an N vacancy near the interface of pseudomorphic Al0.5Ga0.5N on GaN(0001), 1.6 Å into the GaN from interface 1, the Ga face, (0001), of GaN against Al0.5Ga0.5N, total charge +2, reaction: H in the N vacancy → the vacancy + H on a nearby anion; r²SCAN (remark: one path at one site in one model; not checked against measurements); energy barrier from the initial state to the transition state 2.28 eV; activation energy of the reverse reaction 0.90 eV; energy of reaction (final minus initial state) 1.38 eV